Computed values

1. 4H-SiC [P63mc], B on C's site, 4H polytype, quasi-cubic (k) C site, charge -1, no free-carrier scattering, averaged over directions: PBEsol (partly with r²SCAN force constants) + T-matrix and Boltzmann transport (remark: the same calculation in r2SCAN missed its lab check on dopants that give free carriers; the defect's scattering is probably a little low; the change in the bonds probably reaches beyond the atoms calculated) lattice thermal conductivity at room temperature for a defect concentration of 1 × 10¹⁷ cm⁻³ 425 W/mK, lattice thermal conductivity at room temperature for a defect concentration of 1 × 10¹⁸ cm⁻³ 425 W/mK, phonon contribution to the thermal conductivity at room temperature with 1 × 10¹⁹ defects per cm³ 421 W/mK, lattice thermal conductivity κL (300 K, 1e20 defects/cm³) 388 W/mK, kL (300 K, defect conc. 1e21 cm⁻³) 269 W/mK